At the HSE06 level, Mn substituting for Ga complexed with a H interstitial (Mn(Ga)–H(i)) in wurtzite GaN (in its lowest form at each charge) (remark: not checked against measurements) shows a lowest principal elastic dipole moment at charge 0 (positive sign: defect expands the lattice) of 11.3 eV, a middle principal value of the elastic dipole tensor Pij at q = 0 (positive = expands the crystal) of 11.3 eV and a maximum eigenvalue of the elastic dipole tensor Pij for q = 0 (positive = expansive) of 11.7 eV.
According to HSE06 on r2SCAN geometries, an O atom (neighbours Ga at 1.89 Å (which has 4 O), Zn at 1.91 Å (3 O), Zn at 2.09 Å (4 O), In at 2.33 Å (4 O); 3.5 Å from the defect) at an O vacancy holding one H (charge -1; as H on metal; the missing O was bonded to 3 In; nearest metals In at 1.7 Å, In at 1.8 Å, In at 2.2 Å, Zn at 3.1 Å and In at 3.2 Å) in am-InGaZnO4 (remark: such values missed their lab check; a learned potential made the glass; it may ionize in a larger cell; metals trap two of the electrons, and in HSE06 such forms are almost never as stable as charge +1) has an electric quadrupole coupling constant C_Q of the O-17 nucleus of 3.07 MHz and an EFG asymmetry parameter η of 0.21.
At the r2SCAN+rVV10 level, antipolar o-Hf0.5Zr0.5O2 (Pbca) with 3.12% Ba cation substitution compensated by 1.56% vacancies on the O sublattice (clamped to the polar phase's (111) plane at +2% biaxial strain, in its own lowest orientation, one quasi-random Zr16Hf15BaO63 cell) shows a cell volume normalised by the number of cation sites of 34.60 Å³ and an average in-plane stress (positive = tensile, negative = compressive) of 7.6 GPa.
According to PBE0-D3(BJ)//ωB97X-D3(BJ), the reactant complex of the gas-phase ligand exchange TiCpCl3 + AlH3 → TiHCl3 + AlH2Cp (singlet) (remark: not checked against measurements) has an enthalpy at 298 K with respect to the infinitely separated reactants of -96.3 kJ/mol.
According to HSE06, Zr on Mg's site in MgO (Fm-3m) (charge 0, spin 1, about D4h symmetry, nucleus: O with 6 Mg at 2.08 to 2.12 Å, 4.73 Å from the atom with the most spin, mean of 8 alike) has a smallest-magnitude principal value of the ¹⁷O hyperfine tensor of -0.36 MHz, a principal component of A(¹⁷O) with the second-largest magnitude of -0.37 MHz, a ¹⁷O HFC principal value Aii (greatest in magnitude) of -0.75 MHz and a core correction A1c to the ¹⁷O Fermi-contact hyperfine coupling of 0.02 MHz.
At the r2SCAN molecular dynamics level, the recoil ejection of O from the surface of surface obtained by adding 17.4 O atoms per nm² to bare Ru(10-10) (kick along the outward normal to the O atom, which has 2 O-Ru bonds to the surface and is outermost, 0.92 nm² cell at 0 K) (remark: this method missed its lab check on differences between elements' cohesive energies; from the kinematics of one elastic head-on hit from behind, so not a sputtering threshold) shows a minimum He ion energy needed to transfer the threshold recoil energy of 10.3 eV, a minimum Ne ion energy needed to transfer the threshold recoil energy of 6.66 eV, a minimum Ar ion energy needed to transfer the threshold recoil energy of 8.05 eV, a minimum Kr ion energy needed to transfer the threshold recoil energy of 12.2 eV, a minimum Xe ion energy needed to transfer the threshold recoil energy of 17.0 eV and a critical electron-beam energy for recoil ejection of 45.9 keV.
At the r²SCAN level, an In atom (neighbours O at 2.12, 2.12, 2.21, 2.22, 2.30 and 2.33 Å; nearest metal Zn at 2.97 Å; 4.78 Å from the defect) at an O vacancy with one H 2.1 Å away (charge 0; as H on metal; the missing O was bonded to 4 Zn; the metals nearest to the vacant site are Zn at 1.9 Å, Zn at 2.0 Å, Zn at 2.1 Å, Zn at 2.4 Å and Zn at 2.7 Å) in a-In-Zn-O (cation ratio In:Zn = 1:5) (remark: not checked against measurements; a learned potential made the glass; it may ionize in a larger cell; this method's Ga and In couplings were 30 to 70% too small in two measured radicals; the isotropic part lacks core polarization; this form is never the stable one in HSE06) shows an A_iso(¹¹⁵In) of 149 MHz, a ¹¹⁵In HFCC (smallest-magnitude principal component) of 149 MHz, a ¹¹⁵In A-tensor principal value (middle by absolute value) of 149 MHz and a principal ¹¹⁵In hyperfine coupling constant of greatest magnitude of 150 MHz.
At the PBEsol on rescaled r2SCAN geometries level, (01-12) cleavage through a layer of substitutional Sc on Al sites in Al2O3 (R-3c) (corundum-type structure, 2.05 Sc per nm² or 1 per 2 primitive cells of the plane, neutral cell, cut between atomic planes 1.35 Å apart, with O outermost on both sides) (remark: not checked against measurements) shows a change in work of separation per Sc solute atom vs. the undoped crystal, without surface relaxation of -0.78 eV, a peak cohesive stress in unrelaxed cleavage, approximated by the stress at r2SCAN's peak-stress opening of 37.9 GPa and a relative shift of the maximum traction from the pure-crystal value, estimated at the opening of maximum traction in r2SCAN of -5.6 %.
At the r²SCAN level, P63mc 4H-SiC with 1.56% substitution of C by O (7.6×10²⁰ cm⁻³) (periodic array of neutral dopants, site beside 4 Si (quasi-cubic), at the undoped r2SCAN lattice, site symmetry m, no spin-orbit coupling) (remark: not checked against measurements; another form is close in energy, and other methods may prefer it; one dopant per cell can't show mixed charge states) shows a number of delocalized host-band carriers per dopant atom of 0.00.
According to harmonic transition-state theory on rev-vdW-DF2, *Al(C2H5)3 → *Al(C2H5)2 + *C2H5 on IrAl(110) (Al/Ir-terminated, Ir precoverage 15.6 nm⁻²) (1.02 nm² cell) (remark: this method missed its lab check on clean surfaces' barriers; a bond is so stretched that an adsorbate may be little more than its pieces; an adsorbed state may be short-lived; it may split as it lands; no saddle, as the path falls straight to the products; may be too fast, as any rise to the separated fragments isn't counted) has a log10 k_fwd (s⁻¹) at 200 °C of 11.4, a log10 k_fwd (s⁻¹) at 300 °C of 11.5 and a log10 k_fwd (s⁻¹) at 400 °C of 11.5.
At the PBEsol ΔSCF on r2SCAN+rVV10 geometries level, a surface O atom (bonded to 2 Si, and to C of the adsorbate; 1.4 Å below the adsorbate-free surface's top heavy atom) beside intact adsorbed CH2 on α-quartz SiO2(0001) with 9.7 geminal silanols per nm² (coverage 0.70 per nm²) (remark: its lab check passed, but had no case like this; at best metastable, as a reacted form is lower) shows an O 1s BE (vs. E_vac of the adsorbate-free surface, one-point calibration to experiment) of 540.13 eV and an O 1s CLS relative to the substrate component of 2.15 eV.
According to HSE06-D3//r2SCAN+rVV10, ZrCp(NMe2)3 adsorbed on bare wurtzite ZnO(10-10) (coverage 0.54 per nm², intact) (remark: not checked against measurements; partly dissociated, with a bond stretched by over 18%) has an energy of adsorption, negative when adsorption is favorable of -3.18 eV.
According to harmonic transition-state theory on optB88-vdW//rev-vdW-DF2, the reaction Si2Cl6* → 2 SiCl3* on Si-terminated tetragonal MoSi2(112) precovered with 9.7 O per nm² (1.24 nm² cell) (remark: the same calculation in rev-vdW-DF2 missed its lab check on clean surfaces' barriers; the surface itself rearranges; the layer rearranges into a lower form than its reference; counts from the reactant's rearranged layer; the top may be too high, as its layer is in a higher form than the reactant's; the search may have missed a lower arrangement of the layer; may include a further rebuilding of the surface; a lower path may have been missed; only an estimate, as no saddle converged; may be too fast, as any rise to the separated fragments isn't counted) has a log10 k_fwd (s⁻¹) at 200 °C of -7.6, a log10 k_fwd (s⁻¹) at 300 °C of -4.2 and a log10 k_fwd (s⁻¹) at 400 °C of -1.7.
At the RPBE on rescaled r2SCAN geometries level, (100) cleavage through a layer of substitutional In on Cu sites in Cu (Fm-3m) (3.92 In per nm² or 1 per 4 primitive cells of the plane, neutral cell, cut between atomic planes 1.79 Å apart) (remark: not checked against measurements) shows a relaxed work of separation W_sep (both surfaces combined) of 1.891 J/m².
According to DD-PBE0 on HSE06 geometries, Zn substituting for Al complexed with Zr substituting for Al (Zn(Al)–Zr(Al)) in 2H-AlN (charge -1, spin 1/2, about Cs symmetry, nucleus: Zn with 4 N at 1.99 to 2.06 Å, part of the defect, 2.87 Å from the atom with the most spin) has a ∫(ρ↑ − ρ↓) dV over the atom's Voronoi cell of 0.020 electrons.
At the r2SCAN molecular dynamics level, one impact of a neutral 5 eV Cl atom on Si(100)-(2×1) with Br-saturated dimers (1 Br on each dimer Si) (incident along the normal, on a line that passes 0.93 Å from Br 2.1 Å above the top and 0.70 Å from Si at the top, slab at 0 K, depths below the host's highest atom, negative above it) (remark: one trajectory, not a mean) shows a potential energy change ΔV at 279 fs along the trajectory of 1.97 eV and a potential energy change ΔV at 447 fs along the trajectory of 1.56 eV.
According to CCSD(T)//ωB97X-D3(BJ), the gas-phase abstraction pathway from SiH2I2 + NH2 to SiHI2 + NH3 (remark: the same calculation in ωB97M-V missed its lab check on activation energies; its basis overbinds saddles with such heavy atoms, so the barrier is probably too low) has a H(TS) − H(separated reactants) at 298 K on the doublet (S = 1/2) surface of 11.9 kJ/mol.
According to rev-vdW-DF2, Al(N(CH3)2)2Cp adsorbed on Al-terminated D023-ZrAl3(110) has a shortest Al_ads–Al_surf distance of 2.78 Å, a minimum adsorbate–surface Al–Zr distance of 2.97 Å, a minimum adsorbate–surface N–Al distance of 2.04 Å, an Al–N bond distance in the adsorbate of 2.00 Å, a C–N bond distance in the adsorbate of 1.48 Å and an Al–C bond distance in the adsorbate of 2.18 Å.
According to BEEF-vdW on rev-vdW-DF2 geometries, an ordered monolayer of the phosphonic acid C6H2F5O3P (R-PO(OH)2 → RPO3H* + H*, R = pentafluorophenyl, H* on a surface anion) on clean monoclinic HfO2(001) (1.9 molecules per nm², 1 per cell) (remark: this kind of calculation missed its lab check; such changes were mostly too negative; the surface may rebuild to a lower form; protons moved, so the layer isn't quite the equation's product; includes a rearrangement of the surface; the reference surface relaxed to a lower form) has a ΔWF upon coating (vacuum-level offset, band bending not included) of -1.12 eV.
At the rev-vdW-DF2//r2SCAN+rVV10 level, the etch step (*N)2(*NH)SiF + HCl(g) → (*N)(*NH)SiClF + *NH (HCl breaking the Si-N back bond (to *N)) on a-Si3N4 (4.3 F nm⁻², 4.3 NH nm⁻²) (at the Si that starts bonded to F at 1.59, N at 1.69, N at 1.80 and N at 1.84 Å, whose 1.80 Å bond breaks, 1.16 nm² cell) (remark: r2SCAN+rVV10 missed its lab check on barriers; a ligand bridges two atoms, which the equation doesn't show; its edge-sharing tetrahedra may be unusually reactive; one patch of a glass that a learned potential made; one site of one small amorphous model; the surface is metastable, as it has a lower form) shows a reverse activation energy of 0.38 eV.
At the HSE06 level, substitutional B complexed with substitutional O (B(C)–O(C)) in C (Fd-3m) (charge -2, spin 1/2, about C1 symmetry, nucleus: C with 4 C at 1.47 to 1.55 Å, 1.47 Å from the atom with the most spin, the lower in isotropic coupling's size of 2 such) shows a ¹³C hyperfine tensor eigenvalue with the smallest absolute value of -24.2 MHz, a middle principal component of the carbon-13 HFC tensor (ordered by magnitude) of -26.7 MHz, a ¹³C hyperfine principal value Azz (largest in magnitude) of -27.4 MHz and a core spin-polarisation contribution to the ¹³C Fermi contact term of 3.44 MHz.
According to ωB97M-V without VV10//ωB97X-D3(BJ), gaseous Mo(CO)5(NMe3) (name: pentacarbonyl(trimethylamine)molybdenum) (remark: not checked against measurements) has an isotropic static electronic polarizability of 25.3 Å³.
According to HISS, C on Ge's site next to C on Ge's site in diamond-cubic Ge (Fd-3m) (net spin 0 μB at charge 0 and 1 μB at charge -1) (remark: a lower electronic state was found; the pair isn't bound at some charges; such values missed their lab check) has a reorganisation energy λ for q = 0, starting at the q = -1 equilibrium geometry of 0.71 eV.
At the DD-PBE0 on HSE06 geometries level, Hf substituting for In complexed with Zn substituting for In (Hf(In)–Zn(In)) in c-In2O3 (charge +1, spin 1/2, on the In site with 6 O at a mean 2.19 Å and the In site with 6 O at a mean 2.19 Å, about C1 symmetry, nucleus: In with 6 O at 2.12 to 2.34 Å, 4.77 Å from the atom with the most spin) (remark: a lower, rearranged state exists; the isotropic part lacks core polarization) shows an indium-115 isotropic HFC constant of -141 MHz and an anisotropic ¹¹⁵In hyperfine interaction constant b (A∥ = a + 2b) of 2.75 MHz.